[LAK ΔSCF on r2SCAN geometries] W(110)–amorphous HfO2–W(110) junction with O added at an areal density of 6.2 nm⁻², W atom (bonded to 3 O at 2.07 to 2.29 Å and 6 W at 2.71 to 3.31 Å; bonded to the added O; in the electrode's outer plane) at interstitial O (1.3 Å outside the electrode's outer plane) in a stack (remark: atoms' shifts narrowly missed their lab check; one small model of the interface; the stack has a lower, rebuilt form; includes a wider rearrangement of the stack): core-level W 4f7/2 binding energy (from the Fermi level, calibrated to one measured line) = 31.84 eV, core-level W 4f binding-energy shift (relative to the mean line inside the electrode without the defect) = 0.69 eV
[PBEsol ΔSCF on r2SCAN+rVV10 geometries] Pt(111) (clean surface), W atom (in Cl3W; bonded to 3 Cl, and to 3 Pt of the surface) of the adsorbed product of the step WCl4* → WCl3* + Cl* (earlier: WCl5 dissociates at its bond to Cl), coverage 0.94 per nm² (remark: its lab check passed, but had no case like this; the program warned about the relaxation's electronic state; its calibration, in a metal, may not carry over; the product may have lower forms; less sure for a transition metal in a compound): core-level W 4f7/2 binding energy (from the Fermi level, calibrated to one measured line) = 32.98 eV